Computed values

formula & symmetry & system & functional & S at carrier concentration 1e+18 cm⁻³ and T = 300 K [uV/K] & S at carrier concentration 1e+19 cm⁻³ and T = 300 K [uV/K] & S at carrier concentration 1e+20 cm⁻³ and T = 300 K [uV/K] & S at carrier concentration 1e+21 cm⁻³ and T = 300 K [uV/K] \\
\hline
perovskite lanthanum lutetium oxide & - & electrons & r2SCAN + SOC & -639 & -441 & -249 & -95 \\
lithium beryllium antimonide (LiBeSb) & P63mc & electrons & HSE06 + SOC & -535 & -338 & -156 & -52 \\